DFT results

r²SCAN + Kubo-Greenwood on PBEsol geometries predicts that amorphous Ru30W45C25 (a-Ru30W45C25) (static configuration from a melt quench) (remark: this method missed its lab check on glasses; a learned potential made the glass) has a residual electrical resistivity of 158 μΩ-cm.
PBEsol + Kubo-Greenwood gives randomly placed Nb atoms on Al sites in CuAl2 (I4/mcm) (2.9 per 100 lattice sites, or 4% of the Al sites, atoms at rest, averaged over directions) (remark: many defects may have changed form on relaxing) a residual electrical resistivity of 43.2 μΩ-cm and a residual resistivity per unit defect concentration of 15 μΩ cm per % of sites.
PBEsol + Kubo-Greenwood predicts that randomly placed Sb atoms on Al sites in RuAl (Pm-3m) (6.1 per 100 lattice sites, or 12% of the Al sites, atoms at rest, averaged over directions) (remark: the extrapolation to zero broadening is over 20% unsure) has a residual electrical resistivity of 3.1 μΩ-cm and a residual resistivity per unit defect concentration of 0.51 μΩ cm per % of sites.
r²SCAN + Kubo-Greenwood on PBEsol geometries predicts that randomly placed Hf atoms on Cu sites in Cu (Fm-3m) (2.9 per 100 lattice sites, atoms at rest, averaged over directions) has a residual electrical resistivity of 25.1 μΩ-cm and a residual resistivity per unit defect concentration of 8.7 μΩ cm per % of sites.
LDA + Kubo-Greenwood on PBEsol geometries gives random substitution of niobium by aluminum in Nb3Al (Pm-3n) (concentration 8% on the niobium sublattice, 6.2 per 100 sites overall, frozen ions, orientationally averaged) a residual electrical resistivity of 73.7 μΩ-cm and a residual resistivity per unit defect concentration of 12 μΩ cm per % of sites.
LDA + Kubo-Greenwood on PBEsol geometries predicts that random substitution of tungsten by tantalum in WC (P-6m2) (concentration 6% on the tungsten sublattice, 2.9 per 100 sites overall, frozen ions, orientationally averaged) (remark: the extrapolation to zero broadening is over 20% unsure) has a residual electrical resistivity of 8.2 μΩ-cm and a residual resistivity per unit defect concentration of 2.8 μΩ cm per % of sites.
PBEsol + Kubo-Greenwood gives randomly distributed Co vacancies in Co2Si (Pnma) (3.1 per 100 lattice sites, i.e. 5% of the Co sublattice, ferromagnetic initialization, static lattice, directionally averaged, two-current model) (remark: may be somewhat high, as the method gives the perfect crystal a resistivity too; spin mixing could raise it; unreliable and perhaps mostly an artifact, as the method gives even the perfect crystal a sizable resistivity; the host has few or slow carriers, so it may be off severalfold; functionals differ widely on it; any ferromagnetism of this host is weak, and may not be real) a residual electrical resistivity of 110 μΩ-cm and a residual resistivity per unit defect concentration of 35 μΩ cm per % of sites.
LDA + Kubo-Greenwood on PBEsol geometries gives random substitution of aluminum by silicon in RhAl (Pm-3m) (concentration 24% on the aluminum sublattice, 11.8 per 100 sites overall, frozen ions, orientationally averaged) (remark: over 15% unsure, as the sampled cells differ; the extrapolation to zero broadening is over 20% unsure; a cell changed shape, which a film might not allow) a residual electrical resistivity of 12.3 μΩ-cm and a residual resistivity per unit defect concentration of 1.0 μΩ cm per % of sites.
r²SCAN + Kubo-Greenwood on PBEsol geometries gives amorphous Ru35Nb65 (melt-quenched, atoms at rest) (remark: this method missed its lab check on glasses; not fully relaxed; a learned potential made the glass) a residual electrical resistivity of 111 μΩ-cm.
r²SCAN + Kubo-Greenwood on PBEsol geometries predicts that random substitution of nickel by niobium in NiSi (Pnma) (concentration 24% on the nickel sublattice, 12.0 per 100 sites overall, frozen ions, orientationally averaged) (remark: the lattice partly rebuilt itself on relaxing; a cell changed shape, which a film might not allow; not fully relaxed) has a residual electrical resistivity of 213 μΩ-cm and a residual resistivity per unit defect concentration of 18 μΩ cm per % of sites.
r²SCAN + Kubo-Greenwood on PBEsol geometries gives random substitution of tungsten by rhodium in W (Im-3m) (concentration of 3.0 per 100 host sites, no thermal vibrations, isotropic average) a residual electrical resistivity of 19.8 μΩ-cm and a residual resistivity per unit defect concentration of 6.6 μΩ cm per % of sites.
PBEsol + Kubo-Greenwood predicts that random substitution of molybdenum by rhodium in Mo (Im-3m) (concentration of 3.0 per 100 host sites, no thermal vibrations, isotropic average) has a residual electrical resistivity of 15.5 μΩ-cm and a residual resistivity per unit defect concentration of 5.2 μΩ cm per % of sites.
PBEsol + Kubo-Greenwood predicts that random substitution of rhodium by argon in Rh (Fm-3m) (concentration of 5.8 per 100 host sites, no thermal vibrations, isotropic average) has a residual electrical resistivity of 22.8 μΩ-cm and a residual resistivity per unit defect concentration of 4.0 μΩ cm per % of sites.
r²SCAN + Kubo-Greenwood on PBEsol geometries gives random substitution of aluminum by scandium in Sc2Al (P63/mmc) (concentration 18% on the aluminum sublattice, 5.9 per 100 sites overall, frozen ions, orientationally averaged) a residual electrical resistivity of 168 μΩ-cm and a residual resistivity per unit defect concentration of 29 μΩ cm per % of sites.
PBEsol + Kubo-Greenwood predicts that random substitution of aluminum by cobalt in Al (Fm-3m) (12.0 for every 100 sites of the host lattice, starting from ferromagnetic order, stationary atoms, mean over transport directions, conductivities of both spins summed) (remark: spin mixing could raise it) has a residual electrical resistivity of 42.0 μΩ-cm and a residual resistivity per unit defect concentration of 3.5 μΩ cm per % of sites.
r²SCAN + Kubo-Greenwood on PBEsol geometries gives amorphous Ru35Mo65 (a-Ru35Mo65) (static configuration from a melt quench) (remark: this method missed its lab check on glasses; not fully relaxed; a learned potential made the glass) a residual electrical resistivity of 104 μΩ-cm.